Computed values

Within r2SCAN+rVV10+SOC, Bi(Ge) in cubic Co7Ti4Ge6 [Im-3m, no. 229] (1 in 12) is found to have a density of states within about 0.4 eV of the Fermi level of 0.774 states/eV per atom. Within rev-vdW-DF2, a sheet of SnGeSSe [P21/m] (1 layer) is found to have an electron affinity of 3.94 eV. Within HSE, a neutral Si vacancy (6-fold site) in Y2Au2Si3 [P21/m] (28-atom cell, from the pure elements) (remark: doubtful: it includes the strain energy of another functional's geometry) is found to have a formation energy of 0.97 eV. Al(In)^0 (site 2 of 5) in trigonal AlIn5N6 [P3m1, no. 156] (36-atom cell) was studied in r²SCAN, where its mean outward shift of the defect site's first shell of neighbours equals -0.217 Å and its largest shift of a host atom equals 0.246 Å. orthorhombic SnHfO4 [Cmmm, no. 65] was studied in r²SCAN, where its bulk modulus equals 217 GPa. Within r²SCAN, the (110) facet of CsCl-type ZnSc (11.7 Å film) is found to have a surface energy of 1.44 J/m². Within LDA, trigonal IrRuMoO6 [P3m1, no. 156] is found to have a density of states within about 0.4 eV of the Fermi level of 0.401 states/eV per atom, a spin polarisation near the Fermi level of -19.82 % and a largest spin moment on one atom of 1.476 μB. Ga substituting for Al in In6AlN7 [R3m] (1 in 4) was studied in r²SCAN, where its lattice constant a equals 3.473 Å, its lattice constant c equals 59.85 Å, its mean distance from the doped site to its 4 nearest neighbours equals 2.075 Å and its change in volume per atom equals 0.257 %. Within WC, the (10-10) facet of hexagonal Fe3VZr2 [P63/mmc, no. 194] (13.0 Å film) (remark: doubtful) is found to have a work function of 3.11 eV. triclinic Bi2CN17 [P1, no. 1] (far pair) was studied in HSE06+D3(BJ) (remark: doubtful), where its calculated widest gap near the Fermi level equals 1.377 eV. The (110) facet of cubic AuRhMg2 [Fm-3m, no. 225] (6.7 Å film) was studied in HSE (remark: doubtful: it includes the strain energy of another functional's geometry), where its surface energy equals 1.21 J/m². The (10-11) facet of rhombohedral PtSrO3 [R-3, no. 148] (9.2 Å film) was studied in HSE, where its calculated band gap equals 1.31 eV. Within GGA-PBEsol, Se(O) (site 1 of 5) in orthorhombic MgBaTe2O7 [Ama2, no. 40] (1 in 28) (remark: doubtful: the cell isn't fully relaxed) is found to have a calculated widest gap near the Fermi level of 1.865 eV and a calculated gap between filled and empty levels of 1.865 eV. Hf(Ta) (site 1 of 2) in rhombohedral TaTiC [R3m, no. 160] (1 in 8) was studied in r2SCAN+rVV10, where its substitution energy equals -0.17 eV. Within GAM, As(Mg) in cubic magnesium oxide [Fm-3m, no. 225] (1 in 27) is found to have a substitution energy of 7.46 eV. Within GGA-PBEsol, monoclinic Zn3Hg2Ca2S7 [Cm, no. 8] is found to have a mean electron effective mass of 0.20 electron masses.